DFT results

amorphous 1:3:2 indium-gallium-zinc oxide, O atom (bonded to 2 In, 1 Ga and 1 Zn; 3.86 Å from the defect) at an O vacancy (charge 0; the missing O was bonded to 1 In, 1 Ga and 1 Zn; nearest metals Zn at 1.7 Å, In at 2.0 Å, Ga at 2.6 Å, Zn at 3.2 Å and Ga at 3.6 Å) by LAK on r2SCAN geometries (remark: such values missed their lab check; a learned potential made the glass) → quadrupole coupling C_Q of ¹⁷O -3.73 MHz
Sc,Nb-codoped polar orthorhombic HfO2 (Pca2₁) with 12.5% Sc and 12.5% Nb on the cation sites, fully relaxed Hf24Sc4Nb4O64 supercell, one special quasi-random structure by r2SCAN+rVV10 (remark: not checked against measurements) → Hill bulk modulus 212 GPa, Hill shear modulus 115 GPa
two-atom system of uncharged Mn and Au in free space, lowest state found, E(AB) − E(A) − E(B) by scalar-relativistic LDA (remark: not checked against measurements) → interaction energy (1.3 Å apart) 38.60 eV, interaction energy (1.4 Å apart) 24.21 eV, interaction energy (1.5 Å apart) 14.71 eV, interaction energy (1.6 Å apart) 8.440 eV, interaction energy (1.8 Å apart) 1.145 eV, interaction energy (2 Å apart) -1.811 eV
the gas-phase reaction [ZnCl(OMe)]2 → 2 ZnCl(OMe) by r2SCAN-D4//PBE0-D3(BJ) (remark: not checked against measurements) → dissociation enthalpy at 298 K 184.8 kJ/mol
dissociative electron attachment to gas-phase SF3Cl yielding SF3⁻ + Cl by PBE0-D3(BJ)//ωB97X-D3(BJ) (remark: not checked against measurements) → thermochemical threshold energy at 0 K -0.42 eV
Ge–O bond cleavage in Ge(OH)3-OSiH3 (a cluster model of SiGe oxide) by H3PO4 in aqueous solution, 3 additional explicit water molecules, 1 M etchant, associative mechanism by LC-ωPBE-D3(BJ)/SMD//B3LYP-D4 (remark: this method missed its lab check) → Gibbs energy of the reactant complex relative to the separated reactants (25 °C) 18.1 kJ/mol, Gibbs energy of the first transition state relative to the separated reactants (Ge-O forms, 25 °C) 32.8 kJ/mol, Gibbs energy of the first intermediate relative to the separated reactants (adduct, 25 °C) 19.3 kJ/mol, Gibbs energy of the second transition state relative to the separated reactants (H transfer, 25 °C) 39.0 kJ/mol, Gibbs energy of the second intermediate relative to the separated reactants (adduct, 25 °C) 40.6 kJ/mol, Gibbs energy of the product complex relative to the separated reactants (25 °C) 24.1 kJ/mol
self-trapped holes (peroxide, charge state +2) in amorphous In-Ga-O (In:Ga = 1:5), on atoms within a few Å of an O site at the top of the valence band, originally bonded to Ga at 1.77 Å, Ga at 1.81 Å by HSE (remark: a learned potential made the glass; not checked against measurements, and a related check on crystals missed; one site in one model) → transition level below conduction band (+2/0) 1.98 eV, transition level above valence band (+2/0) 0.82 eV
m-hafnia, substitutional Al on the Hf site, charge +1, spin 1, about C1 symmetry, nucleus: O with 3 Hf at 2.03 to 2.18 Å, 2.71 Å from the atom with the most spin by r2SCAN on HSE06 geometries (remark: a lower, rearranged state exists; the sign means little, as η is near 1) → quadrupole coupling eQVzz/h of ¹⁷O 1.23 MHz